HISS predicts that AlB2NSb2 in Cm (remark: doubtful: the average over energy may be far from the value at the Fermi level itself, and can even change the other way) has a density of states within about 0.4 eV of the Fermi level of 0.024 states/eV per atom.
PBEsol+DMFT predicts that a FeCo2B(0 1 0) slab in Pnma (9.8 Å film) has a largest lasting moment of a d shell in the paramagnet of 1.874 μB and a largest instantaneous moment of a d shell of 2.380 μB.
BEEF-vdW gives In substituting for Ni in NiCr2O4 in I41/amd (1 in 4) a density of states within about 0.4 eV of the Fermi level of 0.546 states/eV per atom, a spin polarisation near the Fermi level of -9.84 %, a net spin moment of the cell of 27.39 μB and a largest spin moment on one atom of 2.816 μB.
PET-MAD-S 1.6 (machine-learned potential) predicts that MgGaAlSe2Te2 in C2 has a bulk modulus of 34 GPa.
r2SCAN+D3(BJ) predicts that a 2D form of Pd5SnTe2 in I4/mmm (1 layer) has an energy of formation of -0.37 eV per atom.
PBEsol gives the neutral point defect Sn_Sb in a sheet of SnBiSbTe4 (28-atom cell) (remark: doubtful: the moment doesn't fit the electron count, so bands are partly filled on this k-mesh) a net spin moment of the cell of 0.764 μB and a largest spin moment on one atom of 0.088 μB.
HSE06 predicts that a neutral Se-on-Pb antisite (next to 5 Se and 1 Te) in Pb6Sn2Se3Te5 in Amm2 (32-atom cell) has a computed widest gap near the Fermi level of 0.371 eV and a computed gap between filled and empty levels of 0.000 eV.
HSE06 gives a TaW2Mo(1 1 0) slab in Fm-3m (4.5 Å film) a work function of 4.57 eV.